First-principles data

[DFT (LDA)] Y₃Sc₂ intermetallic [C2/c], (001) face, d_slab = 4.1 Å: electron work function = 3.23 eV
[HSEsol] Pd₃Cu₂In intermetallic [C2/m], Mg substitutional on In, on 1 of 6 sublattice sites: DOS within ~0.4 eV of E_F = 0.208 states/eV per atom